Relaxed structures from a DFT study of an ordered monolayer of the phosphonic acid C12H24F3O3P (R-PO(OH)2 → RPO3H* + H*, R = 12,12,12-trifluorododecyl, H* on a surface anion) on bare AlN(10-10)

They can include metastable forms, forms that only their symmetry keeps from distorting, and reference structures, such as a clean host or a free molecule. Many lattices were held, and may come from another functional. Learned potentials proposed many of the starting structures, and made any amorphous part.

A slab (16 Al, 12 C, 3 F, 24 H, 16 N, 3 O and 1 P atoms), relaxed in rev-vdW-DF2 with the first 16 atoms held:
75
Lattice="-5.0804 2.9243 0 -0.3952 -5.8486 0 0 0 48" pbc="T T F"
N -4.994 -0.531 1
N -2.256 0.931 1
Al -4.17 -2.074 1.201
Al -1.432 -0.612 1.201
Al -1.557 -3.671 1.763
N -2.452 -1.996 1.84
Al -3.9 0.716 1.763
N -4.794 2.39 1.84
N -1.293 -4.165 3.64
N -3.636 0.221 3.64
Al -0.405 -5.829 3.68
Al -2.747 -1.443 3.68
Al -2.936 -4.384 4.512
Al -0.198 -2.921 4.512
N -3.832 -2.706 4.535
N -1.094 -1.244 4.535
Al -4.113 -2.18 6.343
Al -1.375 -0.718 6.343
N -5.009 -0.506 6.333
N -2.266 0.959 6.331
N -2.461 -1.977 7.237
Al -3.915 0.748 7.225
Al -1.567 -3.655 7.254
N -4.815 2.429 7.258
Al -2.748 -1.434 9.021
N -3.632 0.229 9.005
Al -0.409 -5.819 9.067
N -1.297 -4.16 9.088
N -3.819 -2.712 9.889
N -1.091 -1.26 9.894
Al -5.256 0.015 9.95
Al -2.562 1.461 9.962
H -3.856 -2.412 10.886
H -1.333 -1.082 10.893
O -4.807 -0.299 11.615
O -2.588 0.965 11.651
O -2.674 -1.471 12.385
P -3.423 -0.168 12.373
H -5.069 2.085 13.208
H -3.946 -3.261 13.979
C -3.877 0.439 13.998
C -4.397 1.882 14.064
H -4.664 -0.26 14.329
H -3.016 0.294 14.67
H -1.328 -4.756 14.782
H -1.035 -1.419 15.304
C -0.102 -0.826 15.361
C -0.837 -5.217 15.663
H -4.979 -1.728 15.819
H -4.609 1.682 16.214
H -2.629 -3.173 16.329
H -2.253 0.188 16.767
C -1.727 -5.059 16.897
C -2.11 -3.611 17.206
H -1.191 -3.008 17.345
H -0.815 0.352 17.774
H -3.9 -1.578 17.923
H -3.524 1.774 18.302
C -2.996 -3.477 18.444
C -3.372 -2.034 18.783
H -2.451 -1.439 18.927
H -2.478 -3.932 19.312
H -5.101 0.013 19.594
H -5.181 -2.502 19.877
C -4.245 -1.933 20.033
C -4.582 -0.495 20.428
H -3.648 0.065 20.612
H -3.731 -2.427 20.879
F -1.243 -1.185 21.215
H -1.359 -3.851 21.498
C -0.381 -3.374 21.681
C -0.653 -1.979 22.175
H -4.985 -0.995 22.513
F -4.591 1.599 22.559
F -1.495 -1.965 23.252

A slab (16 Al, 12 C, 3 F, 24 H, 16 N, 3 O and 1 P atoms), relaxed in rev-vdW-DF2 with the first 16 atoms held:
75
Lattice="5.4756 2.9243 0 -2.3426 4.3864 0 0 0 48" pbc="T T F"
N 0.482 2.393 1
N 3.22 3.856 1
Al 1.306 0.851 1.201
Al 4.044 2.313 1.201
Al -1.162 2.178 1.763
Al 1.576 3.64 1.763
N -2.057 3.853 1.84
N 0.681 5.315 1.84
N -0.898 1.683 3.64
N 1.839 3.146 3.64
Al -0.01 0.019 3.68
Al 2.728 1.481 3.68
Al 0.197 2.927 4.512
Al 2.935 4.389 4.512
N -0.699 4.605 4.535
N 2.039 6.067 4.535
Al 1.356 0.741 6.345
Al 4.105 2.209 6.343
N 0.458 2.415 6.334
N 3.215 3.886 6.33
Al 1.564 3.664 7.215
N 0.668 5.34 7.226
N -2.075 3.885 7.272
Al 4.297 5.125 7.262
Al 2.727 1.488 9.013
N 1.844 3.148 8.996
Al 5.457 2.955 9.079
N 4.566 4.616 9.093
Al 0.221 2.944 9.939
N -0.686 4.597 9.891
N 2.036 6.051 9.902
Al 2.906 4.375 9.969
H -0.703 4.906 10.887
H 1.786 6.242 10.896
O 0.654 2.636 11.604
O 2.905 3.857 11.651
P 2.02 2.769 12.392
O 0.391 5.831 12.42
H -0.542 3.264 13.636
H 1.612 4.54 13.901
C 1.573 3.444 14.005
C 0.163 3.023 14.449
H 0.112 1.926 14.591
H 2.346 3.128 14.728
H 3.08 6.576 15.192
H -0.194 4.831 15.57
C -0.3 3.738 15.717
C -1.754 3.411 16.064
H 3.618 5.243 16.224
H 0.358 3.477 16.569
H 3.446 2.604 16.771
H 0.174 0.862 17.132
C 3.204 7.081 17.293
C 4.093 2.368 17.639
H 1.65 5.662 17.802
H -1.629 3.919 18.165
H 1.469 2.985 18.445
H 3.655 4.208 18.692
C 3.592 3.116 18.873
C 2.162 2.755 19.278
H 2.09 1.66 19.437
H 4.27 2.909 19.721
H -0.427 3.393 20.151
H 1.784 4.58 20.381
C 1.705 3.487 20.54
C 0.277 3.135 20.962
H 0.188 2.044 21.117
H 2.403 3.256 21.369
F 2.994 6.706 21.813
H -0.112 4.961 22.094
C -0.126 3.868 22.244
C -1.5 3.505 22.741
F 3.856 5.097 23.034
H 0.579 3.643 23.062
F -1.836 4.193 23.873

A slab (40 Al, 24 C, 6 F, 48 H, 40 N, 6 O and 2 P atoms), relaxed in rev-vdW-DF2 with the first 40 atoms held:
166
Lattice="-13.2937 -1.4621 0 -0.3952 -5.8486 0 0 0 48" pbc="T T F"
N -5.389 -6.379 1
N -13.207 -4.917 1
N -2.651 -4.917 1
N -10.469 -3.455 1
N -7.731 -1.993 1
Al -12.383 -6.46 1.201
Al -9.645 -4.998 1.201
Al -6.907 -3.536 1.201
Al -4.17 -2.074 1.201
Al -1.432 -0.612 1.201
N -10.665 -6.383 1.84
Al -4.295 -5.133 1.763
N -7.927 -4.92 1.84
Al -12.113 -3.671 1.763
Al -1.557 -3.671 1.763
N -5.19 -3.458 1.84
Al -9.376 -2.209 1.763
N -13.008 -1.996 1.84
N -2.452 -1.996 1.84
Al -6.638 -0.747 1.763
N -4.031 -5.627 3.64
N -11.849 -4.165 3.64
N -1.293 -4.165 3.64
N -9.112 -2.703 3.64
N -6.374 -1.241 3.64
Al -10.961 -5.829 3.68
Al -0.405 -5.829 3.68
Al -8.223 -4.367 3.68
Al -5.485 -2.905 3.68
Al -2.747 -1.443 3.68
N -12.045 -7.092 4.535
Al -5.674 -5.846 4.512
N -9.308 -5.63 4.535
Al -2.936 -4.384 4.512
N -6.57 -4.168 4.535
Al -10.754 -2.921 4.512
Al -0.198 -2.921 4.512
N -3.832 -2.706 4.535
Al -8.017 -1.459 4.512
N -1.094 -1.244 4.535
Al -12.324 -6.582 6.342
N -5.392 -6.348 6.332
N -13.228 -4.908 6.323
N -2.671 -4.897 6.337
Al -6.843 -3.631 6.34
N -10.482 -3.432 6.348
Al -4.116 -2.178 6.345
N -7.737 -1.954 6.323
Al -1.38 -0.721 6.343
Al -9.582 -5.112 6.359
Al -7.048 -6.543 7.226
N -7.932 -4.863 7.233
Al -12.136 -3.677 7.218
Al -1.578 -3.648 7.224
Al -9.367 -2.171 7.228
N -13.019 -1.993 7.244
N -10.697 -6.365 7.251
Al -4.311 -5.109 7.263
N -5.197 -3.43 7.252
N -2.469 -1.965 7.259
Al -0.403 -5.836 9.028
N -1.287 -4.175 9.007
Al -5.511 -2.874 9.037
N -6.379 -1.211 8.999
Al -10.904 -5.856 9.098
N -4.034 -5.618 9.101
Al -8.231 -4.386 9.071
N -11.88 -4.217 9.056
N -9.07 -2.672 9.059
Al -2.759 -1.428 9.056
Al -10.731 -2.966 9.737
N -9.318 -5.574 9.898
N -6.545 -4.176 9.91
Al -0.236 -2.93 9.947
N -3.832 -2.719 9.904
N -11.619 -1.34 9.928
N -1.089 -1.256 9.891
Al -5.701 -5.861 9.978
Al -2.914 -4.371 9.967
Al -8.029 -1.327 9.968
H -12.282 -7.005 10.925
H -6.738 -3.817 10.863
H -4.016 -2.406 10.875
H -1.128 -0.96 10.889
O -13.471 -4.874 11.629
O -2.423 -4.646 11.629
O -7.525 -1.899 11.563
O -5.271 -0.688 11.603
O -13.587 -7.294 12.375
H -7.836 -5.025 12.392
P -1.03 -4.519 12.38
P -6.418 -1.298 12.547
H -2.679 -2.302 13.02
C -7.586 -5.676 13.252
H -9.865 -4.131 13.366
H -9.547 -6.583 13.527
O -5.896 -2.324 13.483
H -6.825 -5.131 13.837
C -2.067 -2.428 13.934
H -1.257 -1.68 13.875
C -1.456 -3.841 13.979
C -8.86 -5.906 14.07
H -4.197 -6.233 14.252
C -9.556 -4.57 14.339
H -2.182 -4.558 14.4
H -11.826 -2.898 14.544
H -0.557 -3.875 14.617
H -11.513 -5.356 14.841
H -8.821 -3.859 14.765
H -8.611 -6.408 15.022
H -3.853 -2.851 15.053
C -2.98 -2.18 15.138
C -3.474 -0.739 15.249
C -10.768 -4.653 15.263
H -5.65 -4.502 15.45
C -11.406 -3.281 15.496
H -3.029 -5.938 15.559
H -10.609 -2.566 15.785
H -5.478 -1.188 15.883
H -0.259 -0.066 15.876
H -2.447 -2.457 16.068
H -10.455 -5.085 16.233
C -4.627 -0.578 16.24
H -13.302 -3.966 16.311
C -5.467 -4.977 16.434
H -7.399 -2.947 16.516
C -12.487 -3.266 16.577
C -13.067 -1.872 16.808
H -7.534 -5.441 16.854
H -4.64 -4.396 16.888
H -12.635 -7.009 17
H -2.167 -4.415 17.224
H -4.334 -0.998 17.223
C -6.715 -4.847 17.306
H -12.062 -3.653 17.521
C -7.188 -3.406 17.502
H -9.119 -1.382 17.714
H -1.62 -1.022 17.759
H -9.251 -3.897 17.934
H -6.374 -2.806 17.949
C -0.777 -0.333 17.959
C -1.712 -4.768 18.17
H -6.52 -5.304 18.296
H -0.869 -4.083 18.38
C -8.425 -3.323 18.396
H -3.767 -2.935 18.431
C -8.892 -1.892 18.668
F -11.312 -5.609 18.77
H -0.301 -0.689 18.894
H -3.583 -5.358 19.102
H -10.969 -2.417 19.079
H -8.079 -1.32 19.151
C -2.749 -4.658 19.29
H -8.208 -3.822 19.359
C -3.295 -3.231 19.384
H -2.483 -2.512 19.585
C -10.135 -1.882 19.563
C -11.028 -6.352 19.897
H -2.295 -4.949 20.253
F -5.398 -3.879 20.327
F -4.839 -1.755 20.434
C -4.329 -3.031 20.46
H -9.933 -2.391 20.52
F -12.186 -6.384 20.631
F -10.126 -5.618 20.618
F -3.825 -3.229 21.715

A slab (40 Al, 24 C, 6 F, 48 H, 40 N, 6 O and 2 P atoms), relaxed in rev-vdW-DF2 with the first 40 atoms held:
166
Lattice="-1.9475 10.235 0 -7.8182 1.4622 0 0 0 48" pbc="T T F"
N -2.256 0.931 1
N -7.336 3.856 1
N -4.598 5.318 1
N -1.861 6.78 1
N -6.941 9.704 1
Al -6.512 2.313 1.201
Al -3.774 3.775 1.201
Al -1.037 5.237 1.201
Al -6.117 8.161 1.201
Al -3.379 9.623 1.201
Al -1.162 2.178 1.763
N -4.794 2.39 1.84
N -2.057 3.852 1.84
Al -6.243 5.102 1.763
Al -3.505 6.564 1.763
N -7.137 6.777 1.84
N -4.399 8.239 1.84
Al -8.585 9.489 1.763
Al -5.847 10.951 1.763
N -9.48 11.163 1.84
N -0.898 1.683 3.64
N -5.979 4.608 3.64
N -3.241 6.07 3.64
N -8.321 8.994 3.64
N -5.583 10.456 3.64
Al -0.01 0.019 3.68
Al -5.09 2.944 3.68
Al -2.352 4.406 3.68
Al -7.433 7.33 3.68
Al -4.695 8.792 3.68
Al -2.541 1.465 4.512
N -6.175 1.681 4.535
N -3.437 3.143 4.535
Al -7.621 4.389 4.512
Al -4.884 5.851 4.512
N -8.517 6.067 4.535
Al -2.146 7.314 4.512
N -5.78 7.529 4.535
N -3.042 8.991 4.535
Al -7.226 10.238 4.512
N -2.255 0.959 6.337
Al -6.464 2.208 6.349
Al -3.722 3.658 6.341
N -7.364 3.876 6.334
N -4.622 5.331 6.322
N -1.869 6.809 6.347
Al -6.057 8.057 6.336
Al -3.312 9.521 6.348
N -6.946 9.735 6.326
Al -0.978 5.118 6.354
Al -3.901 0.743 7.226
N -4.816 2.409 7.243
N -2.09 3.869 7.241
Al -6.276 5.132 7.226
Al -3.532 6.569 7.206
N -7.142 6.822 7.226
N -4.4 8.257 7.232
Al -8.577 9.527 7.227
Al -1.173 2.203 7.278
N -9.496 11.197 7.293
Al -5.117 2.964 9.027
N -6.019 4.609 9.009
N -3.278 6.041 9.033
Al -4.681 8.778 9.02
N -5.55 10.444 9.009
Al -7.82 1.505 9.117
N -0.899 1.697 9.128
Al -2.321 4.394 9.067
Al -7.449 7.292 9.058
N -8.269 9.016 9.055
Al -2.122 7.267 9.725
N -6.14 1.655 9.93
N -3.454 3.13 9.885
Al -4.928 5.826 9.921
N -8.558 6.133 9.883
N -5.762 7.508 9.864
N -2.991 8.902 9.934
Al -2.569 1.472 9.962
Al -7.67 4.531 10.008
Al -7.163 10.249 9.966
H -6.172 1.985 10.918
H -3.654 3.356 10.88
H -5.819 7.791 10.862
H -3.307 9.05 10.925
O -2.583 0.934 11.636
O -4.851 5.296 11.588
O -6.748 9.883 11.644
O -7.146 4.155 11.66
O -4.571 8.724 12.289
P -5.765 4.292 12.411
P -5.337 10.023 12.364
O -5.098 2.955 12.554
H -6.907 5.914 13.7
H -4.496 6.632 13.734
H -4.473 1.191 13.896
C -6.102 5.197 13.941
H -1.966 1.666 14.017
C -5.664 10.632 14.021
H -3.439 4.336 14.198
H -3.138 9.46 14.34
C -4.879 5.94 14.503
H -6.112 9.803 14.599
C -2.459 0.956 14.706
H -6.512 4.481 14.674
H -2.094 6.372 14.661
H -7.492 2.551 14.877
C -3.757 5.027 15.001
C -3.393 10.141 15.172
H -5.22 6.574 15.34
H -1.153 4.159 15.479
C -2.55 5.818 15.506
H -2.781 1.554 15.577
H -8.64 10.528 15.648
C -0.177 0.565 15.713
H -4.144 4.385 15.817
H -7.568 7.648 15.833
H -5.228 2.273 16.05
H -3.856 9.507 15.956
C -1.491 4.946 16.181
H -2.89 6.593 16.222
H -0.456 1.352 16.444
C -8.945 11.31 16.371
C -8.102 7.196 16.693
C -5.761 1.806 16.901
H -6.771 5.499 16.89
H -1.96 4.405 17.029
H -6.353 10.355 17.012
H -5.436 7.673 17.213
H -9.443 10.773 17.204
H -8.451 8.046 17.309
H -3.111 2.275 17.534
C -7.128 6.347 17.509
H -6.087 2.641 17.55
C -4.796 0.913 17.681
H -4.559 5.449 18.002
C -5.924 7.125 18.044
H -4.193 10.243 18.227
C -3.624 1.671 18.308
H -7.663 5.888 18.364
H -3.202 7.545 18.485
H -7.295 10.621 18.481
C -4.902 6.216 18.724
H -0.914 2.077 18.801
H -6.272 7.897 18.756
C -2.61 0.74 18.974
H -4.012 2.392 19.053
H -2.263 5.32 19.131
C -3.692 6.962 19.286
H -1.959 10.045 19.425
H -5.396 5.664 19.543
C -1.414 1.475 19.581
F -8.662 8.976 19.717
H -5.066 10.385 19.76
F -6.36 3.439 19.933
C -2.681 5.99 19.901
H -4.026 7.685 20.05
C -0.405 0.498 20.191
H -1.762 2.183 20.355
C -1.52 6.672 20.572
H -3.163 5.355 20.664
C -7.037 2.636 20.824
F -8.416 7.237 21.039
H -2.822 10.115 20.975
F -6.123 1.735 21.298
F -1.907 7.438 21.639
F -7.385 3.44 21.875
